* MgCp2 adsorbed on hydroxylated bixbyite In2O3(111), with 3.4 bridging OH per nm², coverage 0.56 per nm², intact: HSE06-D3//r²SCAN+rVV10 (remark: not checked against measurements; partly dissociated, with a bond stretched by over 18%; a bond of the surface opens) adsorption energy (negative if bound) -1.61 eV
* cubic nickel disilicide (NiSi2) [Fm-3m, No. 225], V_Ni–N complex, N next to 3 Si: DFT (r2SCAN) shortest N-Si distance 1.72 Å, distance of N from the nearest ideal Ni site (a vacated one) 1.33 Å
* amorphous In-Ga-Zn-O (In:Ga:Zn = 10:1:1), O atom (bonded to 3 In; to 4 In without the defect; 2.97 Å from the defect) at interstitial H (charge +1; as a hydroxyl; nearest metals In at 2.6 Å, In at 2.6 Å, Zn at 2.7 Å, In at 2.8 Å and In at 3.3 Å): LAK on r²SCAN geometries (remark: such values missed their lab check; a learned potential made the glass) quadrupole coupling C_Q of ¹⁷O 4.55 MHz
* Ni(Me-amd)2 adsorbed on Ni/Si-terminated NiSi(111) precovered with 3.9 I per nm², 1.54 nm² cell, Me-amd: N,N'-dimethylacetamidinate: rev-vdW-DF2 (remark: the surface itself rearranges; the layer rearranges into a higher form than its reference, and a lower one may exist; an adsorbed state may be short-lived; it may split as it lands) shortest bond from adsorbate Ni to surface Si 2.17 Å, shortest bond from adsorbate Ni to surface Ni 2.51 Å, shortest bond from adsorbate N to surface Ni 2.04 Å, shortest bond from adsorbate N to surface Si 1.84 Å, longest C-N bond length within the adsorbate 1.47 Å, C-C bond length within the adsorbate 1.50 Å
* diamond cubic elemental silicon, pair made of substitutional selenium and substitutional sulfur (Se_Si–S_Si), charge +1, spin 1/2, about C3v symmetry, nucleus: Si with 4 Si at 2.35 to 2.37 Å, 3.79 Å from the atom with the most spin, mean of 6 alike: DD-PBE0 on HSE06 geometries (remark: probably depends on the cell's size; sensitive to the k-mesh) net spin on the atom (in its Voronoi cell) 0.009 electrons
* the gas-phase ion-pair formation e⁻ + SiF3(NMe2) → SiF3⁻ + NMe2⁺ (rearranged) + e⁻: CCSD(T)//ωB97X-D3(BJ) (remark: not checked against measurements) thermochemical threshold energy at 0 K 7.95 eV
* the reaction Pt(MeCp)(CH3)3(g) + 9 (CH3)2NNH2(g) → Pt(s) + 9 CH3NCH2(g) + 9 HCN(g) + 17 H2(g): r²SCAN+rVV10//rev-vdW-DF2 (remark: this method missed its lab check, putting depositions too far uphill) electronic reaction energy 19.13 eV, reaction free energy with each gas at 1 bar (200 °C) -2.45 eV, reaction free energy with each gas at 1 bar (300 °C) -5.97 eV, reaction free energy with each gas at 1 bar (400 °C) -9.54 eV
* beta-trisilicon tetranitride, pair made of germanium at the silicon position and germanium at the silicon position (Ge_Si–Ge_Si), charge -2, atom: Ge with 4 N at 1.78 to 1.88 Å, part of the defect: r²SCAN ΔSCF (remark: such values missed their lab check) core-level Ge 2p binding-energy shift (relative to Ge on Si's site at charge 0) -1.19 eV, initial-state part of the Ge 2p shift (relative to Ge on Si's site at charge 0) -1.15 eV, final-state (screening) part of the Ge 2p shift (relative to Ge on Si's site at charge 0) -0.04 eV
* Nb at the coincidence interface of Mo(110) with N-terminated WC-type TaN(0001), substituting on the most compressed Mo site, one solute atom per 1.05 nm², matched at 15:14 surface cells, rotated by 0.4°, TaN strained by 1.4% and -0.7%: DFT (r2SCAN) (remark: not checked against measurements; an idealized interface, with no sites tried inside the TaN) segregation energy from a substitutional site in bulk Mo (negative if bound) -0.54 eV
* atomic I adsorbed on Rh(111) precovered with 1.9 (EtCp) per nm², 1.57 nm² cell: RPBE//rev-vdW-DF2 (remark: the same calculation in rev-vdW-DF2 missed its lab check on clean surfaces; the clean surface's cell may differ in width) change in adsorption energy from the clean surface (positive if weaker) 0.11 eV
* α-cristobalite SiO2(101) slab bearing 4.9 single silanols (≡Si-OH) per square nanometer of surface, band of the Si-O stretch of OH bonded to Hf and Si (one mode per cell) at the reacting site before the step O-HfCl3* + tBuOH → O-HfCl2(OtBu)* + HCl (earlier: HfCl4 binds at O-H and loses Cl as HCl), 1.6 nm² cell: rev-vdW-DF2 mean length of the stretching bonds 1.688 Å
* Ir(111)-(2×2)-O (θ = 1/4, fcc sites), surface Ir atom (bonded to 9 Ir, and to O of the adsorbate; 1.2 Å below the adsorbate-free surface's top heavy atom) beside intact adsorbed MoOCl4, coverage 0.98 per nm²: RPBE ΔSCF on r²SCAN+rVV10 geometries (remark: its lab check passed, but had no case like this; at best metastable, as a reacted form is lower) core-level Ir 4f7/2 binding energy (from the Fermi level, calibrated to one measured line) 60.45 eV, core-level Ir 4f7/2 binding-energy shift (relative to the substrate's own line) -0.36 eV
* underdense amorphous InGaZnO4 of density 5.53 g/cm³, O atom (neighbours Ga at 1.83 Å (which has 4 O), In at 2.14 Å (6 O), Zn at 2.15 Å (4 O), In at 2.59 Å (5 O)), defect-free, quenched sample 7, 1 eV broadening, energy scale calibrated to ZnO's measured peak: LAK with a full core hole on r²SCAN geometries (remark: such values missed their lab check; a learned potential made the glass) onset of the O K-edge absorption (where the cross-section reaches 0.25 Mb) 531.72 eV, centroid of the O K-edge absorption (over 528 to 548 eV) 538.10 eV, peak energy of the O K-edge absorption (1st of 3 peaks) 533.3 eV, peak energy of the O K-edge absorption (2nd of 3 peaks) 535.5 eV, peak energy of the O K-edge absorption (3rd of 3 peaks) 542.9 eV
* amorphous In-Ga-Zn-O (In:Ga:Zn = 1:4:1), O atom (bonded to 2 Ga and 1 Zn; 3.60 Å from the defect) at interstitial H (charge -1; as a hydroxyl; nearest metals Ga at 2.4 Å, In at 2.7 Å, Ga at 3.0 Å, Ga at 3.3 Å and Ga at 3.4 Å): DFT (r2SCAN) (remark: such values missed their lab check; a learned potential made the glass; metals trap two of the electrons, and in HSE06 such forms are almost never as stable as charge +1; includes a lasting rearrangement of the glass) quadrupole coupling C_Q of ¹⁷O 3.25 MHz, field-gradient asymmetry η 0.50
* cubic elemental tantalum (Ta) [Im-3m, No. 229], Mo randomly substituted for Ta, 6.0 per 100 lattice sites: r²SCAN on PBEsol geometries density of states at the Fermi level 1.1 states/(eV atom)
* aqueous half-reaction [VO3F]²⁻ + H2O + H⁺ + e⁻ ⇌ [VOF(OH)3]²⁻: r²SCAN-D4/SMD//B3LYP-D4 with 12 explicit outer waters (remark: the method's mean absolute error on like measurements is 0.30 V) standard reduction potential vs SHE -0.04 V
* Si3H8(ads) → SiH3SiHSiH3(ads) + H(ads) on NbSi2(10-12) (Si termination, I precoverage 5.2 nm⁻²), 1.53 nm² cell: harmonic transition-state theory on rev-vdW-DF2 (remark: this method missed its lab check on clean surfaces' barriers; the layer rearranges into a higher form than its reference, and a lower one may exist; any barrier to entering the layer is left out) log10 of the reaction probability per collision from the gas (300 °C, if the layer doesn't block it) -4.0
* bare wurtzite ZnO(10-10), reaction SiCl3* → SiCl2* + Cl* (further dissociation; following Si2Cl6 → SiCl3* + SiCl3*; the grafted Si is bonded to one O of the surface; SiCl3 = trichlorosilyl), 1.34 nm² cell: ωB97M-V//r²SCAN+rVV10 (remark: not checked against measurements) reaction energy -0.71 eV
* Cr at the Cu(111)/TiN(111) coincidence interface with Ti-terminated TiN, one solute atom per 0.66 nm², matched at 4:3 surface cells, rotated by 30°, TiN strained by -2.4% and -2.4%: DFT (PBEsol) (remark: not checked against measurements; an idealized interface, with no sites tried inside the TiN) segregation energy from a substitutional site in bulk Cu (negative if bound) (most stable site) -0.18 eV
* Sc at the Σ5 (001) twist grain boundary in fcc Cu, substituting on the most compressed Cu site, one solute atom per 0.64 nm²: DFT (r2SCAN) (remark: this method missed its lab check; may depend strongly on the coverage) segregation energy from a substitutional site in bulk Cu (negative if bound) -0.70 eV
* clean TiN(100) surface, O atom (bonded to C and Si, and to Ti of the surface; O-C 1.42 Å, O-Si 1.71 Å, O-surface Ti 2.27 Å) of intact adsorbed Si(nPr)(OMe)3, coverage 0.56 per nm²: PBEsol ΔSCF on r²SCAN+rVV10 geometries (remark: its lab check passed, but had no case like this; the hole is probably overscreened in this small cell) core-level O 1s binding energy (from the Fermi level, calibrated to one measured line) 533.48 eV
* bare CoSi2(111), ending in a Si-Co-Si trilayer, surface Co atom (bonded to 7 Si, and to Br and Ti of the adsorbate; 0.3 Å below the adsorbate-free surface's top heavy atom) beside reacted TiBr4 (split into Br3Ti (on Co and Si) and Br (on Co and Si)), coverage 0.91 per nm²: r²SCAN ΔSCF on r²SCAN+rVV10 geometries (remark: its lab check passed, but had no case like this; its calibration, in a metal, may not carry over; other products may be lower) core-level Co 2p3/2 binding energy (from the Fermi level, calibrated to one measured line) 778.45 eV
* CsCl-type NiAl Σ3 (111)[1-10] symmetric tilt boundary with Mg replacing Al, 1.76 solute atoms per nm²: RPBE (remark: not checked against measurements) segregation energy from the same sort of site in bulk NiAl (negative if bound) (most stable site) -0.31 eV
* A-lanthanum sesquioxide, fluorine at the oxygen position (F_O), on the O site with 6 La neighbours at a mean 2.73 Å, net spin 1 μB at charge 0 and 0 μB at charge -1, in a metastable form at charge -1: DD-r²SCAN (remark: such values missed their lab check) relaxation energy (charge 0, from the geometry of charge -1) 0.74 eV, Huang Rhys factor (charge 0, from the geometry of charge -1) 22, effective phonon energy (charge 0, along the 0/-1 configuration coordinate) 25 meV, effective phonon energy (charge -1, along the 0/-1 configuration coordinate) 24 meV
* amorphous In-Ga-Zn-O (In:Ga:Zn = 4:1:1), O atom (bonded to 4 In; 3.93 Å from the defect) at an O vacancy holding two H (charge 0; as two H on metals; the missing O was bonded to 4 In; nearest metals In at 2.1 Å, In at 2.2 Å, In at 2.3 Å, In at 2.4 Å and Ga at 3.2 Å): LAK on r²SCAN geometries (remark: such values missed their lab check; a learned potential made the glass; the sign means little, as η is near 1) quadrupole coupling C_Q of ¹⁷O -1.80 MHz
* the reaction SiH2I2* → SiH2I* + I* on Si-terminated tetragonal WSi2(112) precovered with 14.5 Si per nm², 1.24 nm² cell: harmonic transition-state theory on r²SCAN+rVV10//rev-vdW-DF2 (remark: the same calculation in rev-vdW-DF2 missed its lab check on clean surfaces' barriers; the surface itself rearranges; the layer rearranges into a lower form than its reference; an adsorbed state may be short-lived; the barrier may be far too high, as the path may not begin at the reactant's lowest pose; the search may have missed a lower arrangement of the layer) log10 of the forward rate constant in s⁻¹ (200 °C) 8.0, log10 of the forward rate constant in s⁻¹ (300 °C) 8.8, log10 of the forward rate constant in s⁻¹ (400 °C) 9.3
* Nb_Ni substitutional defect in amorphous Ni50Ta50, mean over sites: DFT (r2SCAN) (remark: not checked against measurements; a learned potential made the glass; only 2 sites gave a value) substitution energy (against bulk Nb and bulk Ni) 1.13 eV
* (0001) LaF3, ligand transfer F* + HfCl4 → Cl* + HfFCl3, which hands Cl to a top La atom (originally bonded to 9 F), 1.33 nm² cell: transition-state theory on ωB97M-V//r²SCAN+rVV10 (remark: r2SCAN+rVV10 missed its lab check on barriers; a higher saddle may lie on the way; a lower path may exist; the products lie above the transition state) log10 of the rate constant of crossing the barrier in s⁻¹ (from the adsorbed state, 150 °C) 5.9, log10 of the rate constant of crossing the barrier in s⁻¹ (from the adsorbed state, 250 °C) 7.3, log10 of the rate constant of crossing the barrier in s⁻¹ (from the adsorbed state, 350 °C) 8.1
* rutile TiO2 [P42/mnm], Au on Ti's site, net spin 0 μB at charge -1 and 1 μB at charge -2: hybrid DFT (HSE06) (remark: depends on the cell's size; the host also self-traps holes; a lower state was found; such barriers missed their lab check, and real ones can be far lower) classical capture barrier from the configuration-coordinate curves (hole capture at charge -2) 0.36 eV, Marcus capture barrier (hole capture at charge -2) 0.38 eV
* alpha-quartz GeO2 [P3121], Nb on Ge's site: DD-RSH-CAM (remark: this method missed its lab check on levels) emission width at 300 K (hole capture at charge 0) 0.86 eV
* NbN [P-6m2], Ta migration by the vacancy mechanism, on Nb's site, paired with a vacancy of Nb: DFT (r2SCAN) (remark: not checked against measurements; activation energies built on it missed their lab check) migration barrier (along [001]) 3.17 eV, upper bound on the migration barrier (in all three dimensions) 3.44 eV, top of the highest hop in which the guest moves (above the lowest guest-vacancy pair) 2.27 eV
* amorphous HfF4, reaction Hf(NMe2)2* + F* + Ga(NMe2)3(g) → Hf(NMe2)3* + GaF(NMe2)2(g) at a top Hf atom (originally bonded to 6 F), 1.39 nm² cell: HSE06-D3(BJ)//r²SCAN+rVV10 (remark: not checked against measurements; a state may be metastable; one site of one small amorphous model) reaction energy of the ligand's uptake 0.45 eV